Zr2PtSi2 (space group #127)
functional: GGA-PBEsol
bulk modulus: 178 GPa